Simulation summary

Within hybrid DFT (HSE06), Sn2SiTe3S (space group Cm, #8) is found to have a mean shortest distance from Te to any other atom of 2.506 Å. A 2D form of NbSe2IBr (space group P-1, #2) (1 ML) was studied in r²SCAN+D3(BJ), where its effective mass of electrons equals 0.85 m0. Within PET-OMAD-S (machine-learned potential), a neutral Hf interstitial in Hf3ZrSe3Te5 (space group P3m1) (48-atom cell, from the pure elements) (remark: doubtful: it includes the strain energy of another functional's geometry) is found to have an E_form of -0.49 eV. Co3Pt3Cu (space group R3m) was studied in DFT-PBEsol, where its DOS near E_F (about ±0.4 eV) equals 1.095 states/eV per atom, its DOS spin polarization near E_F equals -58.06 % and its maximum local spin moment equals 1.927 μB. Within DFT-PBEsol, a thin (110)-oriented layer of Cu2PdSc2 (roughly 12 angstroms thick, using the ordered phase's crystallographic axes) is found to have a DOS near E_F (about ±0.2 eV) of 0.599 states/eV per atom. Within r²SCANh, a N_O center (2-fold site) in GdSeO3Cl (space group Pnma, #62) (substitution level 1/12) is found to have a calculated maximum bandgap in the neighbourhood of the Fermi energy of 2.788 eV, a calculated energy separation between the highest filled and lowest empty states of 2.434 eV, a total magnetization of the cell of 29 μB and a maximum local spin moment of 6.949 μB. A V_F^0 center in NbFeF6 (space group Fm-3m, #225) (supercell of 32 atoms) was studied in hybrid DFT (HSE06), where its total magnetization of the cell equals 11 μB and its maximum local spin moment equals 3.758 μB. Within DFT-PBEsol, Zn2Ba2O2SeTe (space group P3m1, #156) (remark: doubtful) is found to have a static ε_r of 12.3. Within DFT (r2SCAN), Bi substituting for Sn (site 1 of 3) in PdSn5 (space group Fmmm) (1 in 20) is found to have a DOS near E_F (about ±0.4 eV) of 0.427 states/eV per atom. Ga substituting for Cd in chalcopyrite CdSnAs2 (space group I-42d) (1 in 8) was studied in DFT (r2SCAN), where its average distance from the impurity site to the 4 nearest atoms equals 2.515 Å. Within DFT (r2SCAN), Pt2FeTi (space group P4/mmm, #123) (remark: doubtful) is found to have a DOS near E_F (about ±0.4 eV) of 0.446 states/eV per atom, a DOS spin polarization near E_F of -59.14 % and a maximum local spin moment of 2.859 μB. Within DFT (r2SCAN), Al3Fe2Ru(110) (space group P4/mmm, #123) (6.2 Å thick layer) is found to have a workfunction of 4.71 eV.